Computed values

r²SCAN run on KFeIrP2 (potassium iron iridium phosphide) in No. 119 finished: sizes of spin moments (with spin-orbit coupling, Fe) = 2.20 μB
r²SCAN run on PdAg4 in C2/m finished: mean Bader charge (Pd) = -0.23 e, mean Bader charge (Ag) = 0.06 e